Simulation summary

Al2CNTa4 (space group P312) | r²SCAN | near-Fermi-level density of states (DOS, window half-width ≈ 0.4 eV) 0.333 states/eV per atom | total-energy difference E − E(ordered P-3m1) 6.250 meV atom⁻¹
Ag3Au3In5Sn (space group P3m1) | WC (remark: doubtful: it includes the strain energy of another functional's geometry) | formation energy -0.03 eV/atom
Ag6BiO8Sb (space group R3) | LDA | near-Fermi-level density of states (DOS, window half-width ≈ 0.4 eV) 0.385 states/eV per atom
Fe6HfIr (space group P4/mmm) | WC | near-Fermi-level density of states (DOS, window half-width ≈ 0.2 eV) 0.743 states/eV per atom | near-E_F spin polarization 0.75 % | largest local spin magnetic moment μ_spin 2.552 Bohr magnetons | orbital moment of the most magnetic element 0.089 Bohr magnetons
In3Y4BN8 (space group P3m1), at 5 GPa | LAK | average electron effective mass 0.16 m₀
AgAlIrNb (space group P42/mmc) | PET-OMat-S (machine-learned potential) | minimum optical phonon frequency ω_min at the Γ point (imaginary modes negative) -78.22 cm-1
NbTe2 (space group Pa-3) | LDA | near-Fermi-level density of states (DOS, window half-width ≈ 0.4 eV) 1.362 states/eV per atom
Au5Ta (space group P4/mmm) | EAM (force field) (remark: doubtful: it relaxed to a cell whose proportions differ from the given one's by over 8%) | C11 232.3 GPa | C12 99.73 GPa | C13 141.2 GPa | C33 170.9 GPa | C44 34.99 GPa